{"formula": "SrFeAsO", "sg": "No. 11", "xc": "r2SCAN", "volume [Å3/atom]": 18}
{"formula": "Fe4NiPd3", "sg": "I4/mmm", "xc": "r2SCAN", "max. atomic moment [μ_B]": 3.20, "net magnetization [T]": 1.56, "magnitude of the spin polarisation of the Fermi-level density of states [%]": 53, "energy by which FM order is favored over the best competing order [meV per magnetic atom]": 117}